DFT results

Q: What does r²SCAN give for α-Na3PO4 [P-421c] (at 300 K)?
A: The four phonon percent of heat carrying phonons scattering is 35.

Task: estimate the r2SCAN+rVV10 result for Hg(PF₆)I [P1, no. 1].
Answer: field gradient Vzz (Hg) -34.2 ×10²¹ V/m², field gradient's asymmetry (Hg) 0.35, quadrupole coupling size (Hg) 320 MHz and highest NQR line (Hg) 163 MHz